Calculated properties

[HSE] SiO2 (Ama2), H substituting for O (site 1 of 3), 1 in 32: unit cell dimension a = 8.388 Å, unit cell dimension b = 8.918 Å, cell length c = 5.032 Å, average bond length at the dopant site (2 nearest neighbors) = 1.739 Å, ΔV_atom/V_atom = 1.004 %